Simulation summary

We ran DFT (r2SCAN) on Ba3SrIrO6 [R-3c] and found that its ΔHf is -2.45 eV/atom. We ran DFT (r2SCAN) on barylite-1O (BaBe2Si2O7) and found that its highest electromechanical coupling k² in the thickness-shear mode is 0.5 %, its maximum e31,f of a clamped film is 0.28 C/m2 and its maximum energy harvesting figure of merit is 0.97 GPa. When LiBaH3 [Pm-3m] is calculated with DFT (r2SCAN), the average frequency weighted by the Li partial VDOS is 343 cm-1, the average frequency weighted by the Ba partial VDOS is 92 cm-1 and the average frequency weighted by the H partial VDOS is 783 cm-1. We ran DFT (r2SCAN) on Y3AlO6 [R-3, rhombohedral] (calculated at 600 K) and found that its median free path of the heat carriers is 27 nm, its median speed of heat-carrying phonons is 3.5 km/s and its median lifetime of heat-carrying phonons is 6.9 ps. We ran r2SCAN with spin–orbit coupling on electrons as charge carriers in Ag3Hg2In3Te8 [P-4, tetragonal] (remark: The undoped crystal's own electrons and holes change the coefficient by 10 μV/K or more up to 10¹⁸ per cm³ at 600 K and up to 10¹⁹ at 900 K, and the second set's often at heavier doping and lower temperature too. Those values hang on the gap, and on giving electrons and holes the same relaxation time. r2SCAN usually makes a gap too narrow. HSE06 gives these bands a gap of 0.48 eV) and found that its highest power factor normalised by the relaxation time at 300 K is 1.1 ×10¹⁰ W/(m K² s), its highest power factor normalised by the relaxation time at 600 K is 4.2 ×10¹⁰ W/(m K² s) and its highest power factor normalised by the relaxation time at 900 K is 9.2 ×10¹⁰ W/(m K² s). When CuMgPtO4 [Imma, orthorhombic] is calculated with DFT (r2SCAN), the dω/dP of the highest-frequency phonon is 5.1 cm-1/GPa, the Grüneisen parameter of the highest-frequency mode is 1.20, the minimum mode Grüneisen parameter γ_min (ω ≥ 50 cm-1) is -0.8 and the bulk modulus is 146 GPa. When AsSeS [P21, monoclinic] is calculated with r2SCAN with spin–orbit coupling (remark: The undoped crystal's own electrons and holes change the coefficient by 10 μV/K or more up to 10¹⁸ per cm³ at 900 K, and the second set's often at heavier doping and lower temperature too. Those values hang on the gap, and on giving electrons and holes the same relaxation time. r2SCAN usually makes a gap too narrow. HSE06 gives these bands a gap of 1.90 eV), the Seebeck coefficient α at 900 K without doping is 18 μV K⁻¹. When Ba2BiVO6 [Cmc21] is calculated with DFT (r2SCAN) (remark: signs depend on the cell's orientation), the electro-optical coefficient r13 is 2.17 pm/V, the electro-optical coefficient r42 is 1.83 pm/V, the electro-optical coefficient r23 is 1.45 pm/V, the electro-optical coefficient r51 is 1.18 pm/V and the electro-optical coefficient r33 is 0.04 pm/V.